Simulation summary

[HSE06 on r²SCAN geometries] amorphous indium-gallium oxide (1:1 In:Ga), O atom (bonded to 2 In and 2 Ga; to 1 In and 2 Ga without the defect; 3.07 Å from the defect) at an O vacancy (charge 0; the missing O was bonded to 2 In and 1 Ga; nearest metals Ga at 1.6 Å, In at 2.0 Å, In at 2.3 Å, In at 3.6 Å and In at 3.7 Å) (remark: such values missed their lab check; a learned potential made the glass): ¹⁷O quadrupolar coupling constant C_Q = 3.94 MHz
[r2SCAN meta-GGA] a-In–Ga–Zn–O with cation ratio In:Ga:Zn = 2:1:2, O atom (bonded to 1 In, 1 Ga and 2 Zn; 2.87 Å from the defect) at an O vacancy (charge 0; the missing O was bonded to 2 In and 2 Ga; nearest metals In at 1.9 Å, Ga at 2.1 Å, Ga at 2.2 Å, In at 2.4 Å and Zn at 2.9 Å) (remark: such values missed their lab check; a learned potential made the glass; it may ionize in a larger cell; the sign means little, as η is near 1): ¹⁷O quadrupolar coupling constant C_Q = -3.57 MHz, η_Q = 0.97
[r2SCAN meta-GGA] amorphous In-Ga-Zn oxide (In:Ga:Zn = 3:2:1), O atom (of a hydroxyl; neighbours Ga at 1.91 Å (which has 4 O), In at 2.34 Å (6 O); H at 0.972 Å; 0.97 Å from the defect) at an O vacancy holding two H (charge +2; as one H on metal and a hydroxyl; the missing O was bonded to 2 In and 1 Ga; nearest metals In at 2.0 Å, In at 2.1 Å, Ga at 2.8 Å, Ga at 3.0 Å and Ga at 3.4 Å) (remark: such values missed their lab check; a learned potential made the glass; the sign means little, as η is near 1): ¹⁷O quadrupolar coupling constant C_Q = -5.77 MHz, η_Q = 0.99
[HSE06 on r²SCAN geometries] amorphous In-Ga oxide (In:Ga = 2:1), O atom (bonded to 2 In and 2 Ga at 1.95 to 2.31 Å), defect-free, quenched sample 5 (remark: such values missed their lab check; a learned potential made the glass): ¹⁷O quadrupolar coupling constant C_Q = 3.13 MHz
[LAK on r²SCAN geometries] amorphous In-Zn oxide (In:Zn = 1:5), O atom (bonded to 2 In and 1 Zn; to 2 In and 2 Zn without the defect; 2.76 Å from the defect) at an O vacancy holding one H (charge -1; as H on metal; the missing O was bonded to 2 In and 1 Zn; nearest metals In at 1.7 Å, Zn at 1.8 Å, In at 2.6 Å, Zn at 2.8 Å and In at 3.0 Å) (remark: such values missed their lab check; a learned potential made the glass; it may ionize in a larger cell; metals trap two of the electrons, and in HSE06 such forms are almost never as stable as charge +1; the sign means little, as η is near 1): ¹⁷O quadrupolar coupling constant C_Q = 2.15 MHz
[HSE06 on r²SCAN geometries] amorphous In-Ga oxide (In:Ga = 1:5), O atom (bonded to 3 Ga; 3.16 Å from the defect) at an O vacancy holding one H (charge -1; as H on metal; the missing O was bonded to 1 In and 2 Ga; nearest metals Ga at 1.4 Å, Ga at 1.6 Å, In at 2.4 Å, Ga at 2.9 Å and Ga at 3.4 Å) (remark: such values missed their lab check; a learned potential made the glass; metals trap two of the electrons, and in HSE06 such forms are almost never as stable as charge +1): ¹⁷O quadrupolar coupling constant C_Q = 4.47 MHz
[r2SCAN meta-GGA] amorphous indium-gallium oxide (1:2 In:Ga), O atom (bonded to 3 Ga; 2.36 Å from the defect) at an O vacancy (charge 0; the missing O was bonded to 3 Ga; nearest metals Ga at 1.5 Å, Ga at 1.5 Å, Ga at 2.4 Å, Ga at 3.0 Å and Ga at 3.0 Å) (remark: such values missed their lab check; a learned potential made the glass): ¹⁷O quadrupolar coupling constant C_Q = 6.36 MHz, η_Q = 0.41
[LAK on r²SCAN geometries] a-In–Ga–Zn–O with cation ratio In:Ga:Zn = 1:2:1, O atom (bonded to 1 Ga and 3 Zn; 2.82 Å from the defect) at interstitial H (charge +1; as a hydroxyl; nearest metals In at 2.6 Å, Zn at 2.7 Å, In at 2.8 Å, Zn at 2.9 Å and In at 3.0 Å) (remark: such values missed their lab check; a learned potential made the glass): ¹⁷O quadrupolar coupling constant C_Q = 1.90 MHz
[r2SCAN meta-GGA] amorphous indium-zinc oxide (1:2 In:Zn), O atom (bonded to 3 Zn; 1.67 Å from the defect) at interstitial H (charge -1; as a hydroxyl; nearest metals Zn at 2.2 Å, Zn at 2.5 Å, Zn at 2.6 Å, In at 2.8 Å and In at 2.9 Å) (remark: such values missed their lab check; a learned potential made the glass; it may ionize in a larger cell; metals trap two of the electrons, and in HSE06 such forms are almost never as stable as charge +1): ¹⁷O quadrupolar coupling constant C_Q = 4.47 MHz, η_Q = 0.38
[LAK on r²SCAN geometries] amorphous In-Ga-Zn oxide (In:Ga:Zn = 1:4:1), O atom (bonded to 3 Ga; 2.63 Å from the defect) at interstitial H (charge -1; as H on metal; nearest metals Zn at 1.6 Å, Ga at 1.8 Å, Ga at 2.4 Å, Ga at 2.8 Å and Ga at 2.9 Å) (remark: such values missed their lab check; a learned potential made the glass; usually not the lowest form at this charge; includes a lasting rearrangement of the glass): ¹⁷O quadrupolar coupling constant C_Q = 6.10 MHz
[LAK on r²SCAN geometries] amorphous gallium-zinc oxide (1:2 Ga:Zn), O atom (bonded to 1 Ga and 3 Zn; 3.15 Å from the defect) at an O vacancy holding one H (charge -1; as H on metal; the missing O was bonded to 1 Ga and 2 Zn; nearest metals Zn at 1.3 Å, Zn at 2.0 Å, Ga at 2.7 Å, Ga at 3.2 Å and Ga at 3.4 Å) (remark: such values missed their lab check; a learned potential made the glass; metals trap two of the electrons, and in HSE06 such forms are almost never as stable as charge +1): ¹⁷O quadrupolar coupling constant C_Q = -3.70 MHz
[HSE06 on r²SCAN geometries] a-In–Ga–Zn–O with cation ratio In:Ga:Zn = 4:1:1, O atom (bonded to 2 In and 2 Ga; 3.50 Å from the defect) at interstitial H (charge -1; as a hydroxyl; nearest metals In at 2.5 Å, In at 2.5 Å, Zn at 2.5 Å, In at 2.8 Å and In at 3.0 Å) (remark: such values missed their lab check; a learned potential made the glass; metals trap two of the electrons, and in HSE06 such forms are almost never as stable as charge +1; includes a lasting rearrangement of the glass): ¹⁷O quadrupolar coupling constant C_Q = -3.33 MHz
[LAK on r²SCAN geometries] a-In–Ga–Zn–O with cation ratio In:Ga:Zn = 3:1:1, O atom (bonded to 2 In, 1 Ga and 1 Zn; 3.94 Å from the defect) at an O vacancy with one H 2.2 Å away (charge -1; as H on metal; the missing O was bonded to 4 In; the metals nearest to the vacant site are In at 1.8 Å, In at 2.0 Å, In at 2.4 Å, In at 2.6 Å and In at 3.7 Å) (remark: such values missed their lab check; a learned potential made the glass; it may ionize in a larger cell; metals trap two of the electrons, and in HSE06 such forms are almost never as stable as charge +1): ¹⁷O quadrupolar coupling constant C_Q = -2.47 MHz
[LAK on r²SCAN geometries] amorphous In-Ga-Zn oxide (In:Ga:Zn = 1:3:6), O atom (bonded to 4 Zn; 3.91 Å from the defect) at interstitial H (charge -1; as H on metal; nearest metals Zn at 1.7 Å, Ga at 1.7 Å, Zn at 2.5 Å, Zn at 2.9 Å and Zn at 3.1 Å) (remark: such values missed their lab check; a learned potential made the glass; usually not the lowest form at this charge): ¹⁷O quadrupolar coupling constant C_Q = 2.37 MHz
[r2SCAN meta-GGA] a-In–Ga–Zn–O with cation ratio In:Ga:Zn = 2:1:3, O atom (bonded to 3 In and 1 Ga at 1.91 to 2.30 Å), defect-free, quenched sample 6 (remark: such values missed their lab check; a learned potential made the glass): ¹⁷O quadrupolar coupling constant C_Q = 2.99 MHz, η_Q = 0.68
[HSE06 on r²SCAN geometries] amorphous In-Zn oxide (In:Zn = 5:1), O atom (bonded to 2 In and 2 Zn; 3.60 Å from the defect) at interstitial H (charge -1; as a hydroxyl; nearest metals Zn at 2.5 Å, Zn at 2.6 Å, In at 2.7 Å, In at 2.7 Å and In at 2.8 Å) (remark: such values missed their lab check; a learned potential made the glass; it may ionize in a larger cell; metals trap two of the electrons, and in HSE06 such forms are almost never as stable as charge +1): ¹⁷O quadrupolar coupling constant C_Q = -2.45 MHz